According to r²SCAN shifted to the HSE06 gap, Na2Ag2US4 (space group C2/m) has a n(0) of 2.28, an electronic dielectric constant of 5.20, an index of refraction at 589 nm of 2.41, a double refraction at long wavelengths of 0.190, a birefringence at 589 nm of 0.261 and an absorption threshold for vertical transitions at α = 1 μm⁻¹ of 2.70 eV.

At the r²SCAN+U level, A-site-ordered perovskite YCu3Co4O12 shows a nearest-neighbour Cu–O distance of 1.85 Å, a nearest-neighbour Co–O distance of 1.90 Å and a nearest-neighbour Y–O distance of 2.49 Å.

According to r²SCAN shifted to the HSE06 gap + spin-orbit coupling, SrPb2CdCl8 (space group P2/m) has an index of refraction at 589 nm for light polarized 31° from the c-axis of 1.95, a refractive index n at 31° from [100] (λ = 589 nm) of 1.98 and a refractive index n_b at 589 nm of 2.00.

According to r²SCAN + spin-orbit coupling, CoNi7 (space group Fm-3m) has a spin contribution to the magnetization of 0.95 T.

According to r²SCAN+rVV10, Sn5GeSb4 (space group I4/mmm) has a tin 5s occupation number per atom of 1.6, an occupied Sn 5s band center relative to the Fermi level of -6.89 eV, a tin 5p occupation number per atom of 2.3, an occupied Sn 5p band center relative to the Fermi level of -3.50 eV, a germanium 4s occupation number per atom of 1.6 and an occupied Ge 4s band center relative to the Fermi level of -7.88 eV.

At the r²SCAN+rVV10 level, Cs11RbO3 (space group Pmn21) shows an average volume of cesium atoms by Bader partitioning of 69.6 Å^3, an average volume of rubidium atoms by Bader partitioning of 173.9 Å^3 and an average volume of oxygen atoms by Bader partitioning of 19.7 Å^3.

At the r2SCAN level, Zn2GeAs4 (space group Pnma) shows an average volume of zinc atoms by Bader partitioning of 15.7 Å^3, an average volume of germanium atoms by Bader partitioning of 18.9 Å^3 and an average volume of arsenic atoms by Bader partitioning of 25.4 Å^3.

At the r²SCAN+U level, CoMn2(PO4)3 (space group P-1) shows a m_e* of 1.30 m₀.

At the r²SCAN shifted to the HSE06 gap level, CsV2AsO8 (space group P-3) shows an absorption threshold for vertical transitions at α = 1 μm⁻¹ of 4.31 eV, a computed excess of the optical onset over the energy gap of 0.08 eV, an absorption threshold for vertical transitions at α = 10 μm⁻¹ of 4.34 eV, a direct optical absorption coefficient α at λ = 589 nm of 0.00 per μm and an ideal solar conversion efficiency of a 0.5 micron thick PV cell without phonon-assisted absorption of 0.0 %.

At the r2SCAN level, Ba2PdAuIn4 (space group Amm2) shows a reflectance dip wavelength of 460 nm and a reflectance R(λ_dip) of 50 %.

At the r²SCAN+U+rVV10 level, MnSb2H4F16 (space group P-1) shows a ΔE_f of -2.27 eV atom⁻¹.

At the r²SCAN+rVV10 level, La4CoC (space group P2/m) shows a mean Bader charge on lanthanum atoms of 0.84 e, a mean Bader charge on cobalt atoms of -1.44 e and a mean Bader charge on carbon atoms of -1.90 e.